DFT results

[PBEsol on HSE06 geometries] h-BN in P63/mmc, C on B's site next to a vacancy of N, at the measured lattice, charge +1, spin 1/2, about C2v symmetry, nucleus: N with 3 B at 1.42 to 1.45 Å, 4.03 Å from the atom with the most spin, mean of 2 alike: a_iso(¹⁴N) = 10.3 MHz, ¹⁴N anisotropic hyperfine constant b (A∥ = a + 2b) = 1.57 MHz, ¹⁴N nuclear quadrupole coupling constant = -0.47 MHz, site spin magnetisation (Voronoi-cell integration) = 0.021 electrons
[PBEsol on HSE06 geometries] zinc monoxide, pair made of a N dopant on an O site and an Ag dopant on a Zn site, charge +1, spin 1/2, about Cs symmetry, nucleus: N with 1 O at 1.27 Å, 1 Zn at 1.99 Å and 1 Ag at 2.12 Å, part of the defect and with the most spin (remark: this charge is never the stable one; the ground state is unsure): a_iso(¹⁴N) = 17.2 MHz, ¹⁴N anisotropic hyperfine constant b (A∥ = a + 2b) = 32.4 MHz, ¹⁴N nuclear quadrupole coupling constant = 2.31 MHz, site spin magnetisation (Voronoi-cell integration) = 0.707 electrons